First-principles data

Within PET-OMat-S (machine-learned potential), Sc$_{2}$AlN$_{3}$ [I4/mmm, No. 139] is found to have a formation energy of -1.63 eV/atom. Hf$_{3}$Si$_{3}$N$_{8}$ [R3, No. 146] was studied in PET-OMat-S (machine-learned potential), where its formation energy equals -1.21 eV/atom. Within PBE+U, NaNi$_{3}$F$_{7}$ [Imma, No. 74] is found to have a formation energy of -2.40 eV/atom. Within LDA, TaMoSSe$_{3}$ [P3m1, No. 156] (remark: doubtful: it includes the strain energy of another functional's geometry) is found to have a formation energy of -0.83 eV/atom. Within LDA, YIn$_{2}$N$_{3}$ [P$\bar{3}$m1, No. 164] is found to have a formation energy of -0.68 eV/atom. ordered Mg$_{0.5}$Cd$_{0.25}$Zn$_{0.25}$Se [Cm, No. 8] was studied in PBE, where its formation energy equals -0.95 eV/atom. Co$_{4}$TaZrSi$_{4}$ [C2/m, No. 12] was studied in PBE (remark: doubtful: it includes the strain energy of another functional's geometry), where its formation energy equals -0.63 eV/atom. Zr2WVN4 [Cm] was studied in r2SCAN+rVV10 (remark: doubtful: it includes the strain energy of another functional's geometry), where its formation energy equals -1.20 eV/atom. Within MACE-MPA-0 (machine-learned potential), CSi$_{7}$ [Pm, No. 6] is found to have a formation energy of 0.16 eV/atom. Within PBEsol, PbHgZnS$_{3}$ [P3m1, No. 156] is found to have a formation energy of -0.37 eV/atom. V2GeSn [P3m1] was studied in WC (remark: doubtful: it includes the strain energy of another functional's geometry), where its formation energy equals 0.56 eV/atom. Within PET-OMat-S (machine-learned potential), In$_{3}$AlN$_{3}$Sb [Pm, No. 6] is found to have a formation energy of -0.13 eV/atom. Within PBE, Ni4SnBi12 [Im-3] is found to have a formation energy of 0.01 eV/atom. WTaCSi [R3m, No. 160] was studied in SevenNet-l3i5 (machine-learned potential), where its formation energy equals -0.25 eV/atom. CdTe$_{5}$ [Pmna, No. 53] was studied in PBE+D3(BJ), where its formation energy equals 0.08 eV/atom. Within PBE, GaAlBN$_{3}$ [P3m1, No. 156] is found to have a formation energy of -0.70 eV/atom. Li$_{2}$Ge$_{2}$O$_{5}$ [Ccc2, No. 37] was studied in SevenNet-l3i5 (machine-learned potential), where its formation energy equals -1.86 eV/atom. Within PBEsol, ordered Sn$_{0.625}$Si$_{0.375}$ [P3m1, No. 156] is found to have a formation energy of 0.16 eV/atom. Measurements on K2TiCl6 (Fm-3m) find a formation enthalpy of -1747 kJ/mol. Within PBEsol, vacancy-ordered double perovskite K$_{2}$TiCl$_{6}$ is found to have a formation energy of -1.84 eV/atom. La2BiAl3O9 [Cmmm, No. 65] was studied in LAK (remark: doubtful: it includes the strain energy of another functional's geometry), where its formation energy equals -3.18 eV/atom. Within WC, RuIrGeSi [Pmn2$_{1}$, No. 31] (remark: doubtful: it includes the strain energy of another functional's geometry) is found to have a formation energy of -0.48 eV/atom. InBAsSb [R3m, No. 160] was studied in PBE, where its formation energy equals 0.22 eV/atom. Within r2SCAN, an atomically thin sheet of Zr2As2ClBr (remark: doubtful: it includes the strain energy of another functional's geometry) is found to have a formation energy of -1.23 eV/atom. Rb$_{3}$Mn$_{8}$O$_{17}$ [Cm, No. 8] was studied in PBE+U, where its formation energy equals -1.82 eV/atom.